Calculated properties

NiAs-type molybdenum mononitride, vacancy-mediated nitrogen self-diffusion, path: the easiest that leads in all three directions
functional: r²SCAN on a learned potential's paths
migration energy for three-dimensional diffusion: 4.04 eV

AgCuS (copper silver sulfide) in #62, vacancy-mediated silver self-diffusion, ion charge: 1, path: the easiest that leads in all three directions
functional: r²SCAN on a learned potential's paths
migration energy for three-dimensional diffusion: 0.72 eV

ordered inverse spinel dimagnesium titanate, oxygen diffusing interstitially, path: the easiest that leads in all three directions
functional: r²SCAN on a learned potential's paths
migration energy for three-dimensional diffusion: 0.84 eV

MgCd7Te8 in #216, tellurium diffusing interstitially, path: the easiest that leads in all three directions
functional: r²SCAN+rVV10 on a learned potential's paths
migration energy for three-dimensional diffusion: 0.53 eV

PtGe2 in Pnnm, Ge migration by the interstitial mechanism, path: the easiest that leads in all three directions
functional: r²SCAN on a learned potential's paths
migration energy for three-dimensional diffusion: 0.41 eV

tetragonal CeC2 in I4/mmm, C migration by the vacancy mechanism, path: the easiest that leads in all three directions
functional: r²SCAN on a learned potential's paths
migration energy for three-dimensional diffusion: 2.29 eV

YAlO3 (yttrium monoaluminate) in #62, vacancy-mediated yttrium self-diffusion, ion charge: 3, path: the easiest that leads in all three directions
functional: r²SCAN on a learned potential's paths
migration energy for three-dimensional diffusion: 4.15 eV

Co5Ge3 in #15, vacancy-mediated cobalt self-diffusion, path: the easiest that leads in all three directions
functional: r²SCAN on a learned potential's paths
migration energy for three-dimensional diffusion: 1.59 eV

tetragonal zircon BiVO4 in I41/amd, O migration by the interstitial mechanism, path: the easiest that leads in all three directions
functional: r²SCAN on a learned potential's paths
migration energy for three-dimensional diffusion: 1.17 eV

orthorhombic lanthanum gallium oxide, vacancy-mediated lanthanum self-diffusion, ion charge: 3, path: the easiest that leads in all three directions
functional: r²SCAN on a learned potential's paths
migration energy for three-dimensional diffusion: 3.83 eV

orthorhombic dibarium silicate, vacancy-mediated barium self-diffusion, ion charge: 2, path: the easiest that leads in all three directions
functional: r²SCAN on a learned potential's paths
migration energy for three-dimensional diffusion: 1.90 eV

Cu3Al in Pmmn, Cu migration by the vacancy mechanism, path: the easiest that leads in all three directions
functional: r²SCAN on a learned potential's paths
migration energy for three-dimensional diffusion: 0.97 eV